Simulation summary

## C7Si (space group P3m1), (11-20) slab, 4.0 Å thick layer
DFT-PBEsol results
⟨dNN⟩: 1.486 Å
slab thickness d between the centres of the outermost atoms: 3.058 Å
min. internuclear distance: 1.382 Å

## ordered Sn0.5Si0.5O2 (space group C222_1), Al_Sn, site fraction 1/4
DFT-PBEsol results
lattice parameter along the a axis: 7.397 Å
b-axis lattice constant: 7.333 Å
lattice parameter c: 7.345 Å
mean dopant-site bond length (CN = 4): 1.749 Å
volumetric strain based on volume per atom: 2.178 %

## ordered NbAs0.5P0.5 (space group Imm2), (010) slab, 3.4 Å thick layer
RPBE results
electron affinity χ: 4.7 eV

## ordered Al0.75Ga0.25N (space group P-43m)
WC results
remark: doubtful: it includes the strain energy of another functional's geometry
mixing energy relative to GaN and AlN in the F-43m structure: 0.082 meV per atom